PH3 on 1L h-BN, free-standing, molecular adsorption, coverage 0.74 nm⁻²; r²SCAN+rVV10; shortest nonbonded distance from adsorbate P to surface N: 3.35 Å; largest change in P-H bond length on adsorption: 0.001 Å